Calculated properties

tetragonal Ca4La2As3O2 (I4/mmm), neutral O_{i} center, 44-atom simulation cell | optB86b-vdW (remark: doubtful) | density of states within about 0.4 eV of the Fermi level 0.161 states/eV per atom
Zr4RuRh (P4/mmm) | PBEsol | bulk modulus 148 GPa
(110) cubic AuNiSb surface (F-43m), thickness t = 10.6 Å | PBEsol | surface energy 1.04 J/m2
rhombohedral dialuminum trisulfide (R-3) | HISS | calculated widest gap near the Fermi level 3.720 eV | calculated gap between filled and empty levels 3.720 eV; vs experimental value: Al2S3 (P61): band gap 4.1 eV
(10-10) hexagonal WRh5 surface (P-62m), thickness t = 4.1 Å | r2SCAN+D3(BJ)-ATM+SOC | density of states within about 0.2 eV of the Fermi level 1.461 states/eV per atom
hexagonal Ta4AuC2As (P-6m2) | PET-OMat-S (machine-learned potential) | elastic constant C44 108.8 GPa | Poisson's ratio (Hill average) 0.295 | longitudinal speed of sound in a polycrystal 4.831 km/s | transverse speed of sound in a polycrystal 2.604 km/s | elastic Debye temperature 353.4 K
tetragonal TaRuO4 (I41md) | r2SCAN | volume 11.2 Å³/atom
trigonal TiMn2O6 (P-31m), neutral V_{O} center, 27-atom simulation cell | PBEsol+DMFT (remark: not the ground state) | largest lasting moment of a d shell in the paramagnet 3.768 μB | largest instantaneous moment of a d shell 3.878 μB
tetragonal copper monoxide (P42/mmc) | r2SCAN | lattice constant a 2.894 Å | lattice constant c 5.125 Å | density 6.154 g/cm³ | mean distance to the nearest neighbour 1.933 Å | mean distance from Cu to its 4 nearest neighbours 1.933 Å; vs experimental value: CuO (monoclinic, C2/c): density 6.45 g/cm³ (293 K)
monoclinic Cu2CdSiS3Te (Cm), As_{S} center (site 1 of 2), substitution level 1/12 | PBEsol | substitution energy 1.51 eV
tetragonal Zr2Ni2InSb (I-42d) | HSE06 | calculated band gap 0.58 eV
(11-20) rhombohedral Hf3C2 surface (R-3m), thickness t = 9.8 Å | HISS | work function 3.29 eV